Computed values

According to r2SCAN, V2CoOs (space group P4/mmm) (remark: doubtful: the reference from which the result counts may be unsound) has an enthalpy of mixing ΔH_mix from the Pm-3m end members VCo and VOs of -46.41 meV atom⁻¹.
At the r2SCAN level, a neutral phosphorus-site vacancy (site 2 of 2) in Al3N2P (space group Cm) (36-atom host supercell, chemical potentials taken from the elemental phases) shows a formation energy E_f of 1.89 eV.
At the PBEsol level, CaFeGe2O6 (space group C2/c) shows a volume per atom of 11.8 Å³ per atom.
According to PBEsol+DMFT, HfV2WN2 (space group P4mm) has a maximum long-time d-shell magnetic moment in the paramagnetic phase of 0.361 μB and a largest instantaneous d-electron local moment of 1.890 μB.
According to PBEsol, a neutral indium-site vacancy (site 3 of 4) in CaLa2In9 (space group P4/mmm) (24-atom supercell) has a D(E) averaged from about 0.4 eV below to about 0.4 eV above E_F of 0.521 states/eV per atom.
According to PBEsol, the (110) V3Se4 surface (space group C2/m) (film thickness 12.8 Å) (remark: not the ground state) has a specific surface energy of 0.95 J/m².
According to HSE06, the (001) surface of Cs2PbCl2Br2 (space group I4/mmm) (8.9 Å film) has a calculated lowest direct band-gap energy E_dir of 3.292 eV.
According to PBEsol, Mg2ZnSSe2 (space group Cmc21) has a volume per atom of 23.6 Å³ per atom.
At the r2SCAN level, Cu2Sn3 (space group P63/mmc) shows an a of 4.341 Å, a lattice constant c of 12.65 Å, a density ρ of 7.772 g/cm^3, an average nearest-neighbour interatomic distance of 2.648 Å and a shortest interatomic distance of 2.516 Å.
According to TM, Y18Sn6PTe11 (space group C2) has a D(E) averaged from about 0.4 eV below to about 0.4 eV above E_F of 0.305 states/eV per atom.
At the PBEsol level, the (110) MgHf3N surface (space group Cmcm) (film thickness 12.5 Å) shows a specific surface energy of 2.26 J/m².
At the PET-MAD-S 1.6 (machine-learned potential) level, a neutral selenium-site vacancy (site 2 of 2) in YScSe2 (space group R3m) (28-atom host supercell, chemical potentials taken from the elemental phases) shows a formation energy E_f of 4.97 eV.